GGA-PBEsol gives Zr2Zn3Al2Sn (space group F222) a computed band gap of 0.00 eV.

MGGAC predicts that W on the Al site (4-fold site) in rhombohedral Al$_{4}$C$_{3}$ (substituted fraction x = 1/28) has a net spin moment of the cell of 1.022 μB and a largest spin moment on one atom of 0.687 μB.

r²SCAN gives the (010) face of C1 Mo1 S1 (space group No. 36) (10.1-Å-thick slab) a work function of 4.66 eV.

GGA-PBEsol gives Ti8Si (space group I4/mmm) a volume of 15.9 Å³ per atom.